DFT results

Na2CdCl4 (Pbam) | r2SCAN meta-GGA | shortest Cd–Cl distance 2.59 angstrom | shortest Na–Cl distance 2.82 angstrom